[rev-vdW-DF2] the reaction Ru(acac)2(CO)2* → Ru(acac)(CO)2* + acac* on Ru(0001) precovered with 5.0 H per nm², 1.59 nm² cell, acac: acetylacetonate (remark: the search may have missed a lower arrangement of the layer; DFT didn't follow the whole path): Ru-O distance in the transition state (breaking bond) = 2.09 Å, magnitude of the transition state's imaginary frequency (rigid slab) = 125 cm-1, net Bader charge on the adsorbate in the transition state = -0.97 e, zero-point correction to the forward barrier = -0.04 eV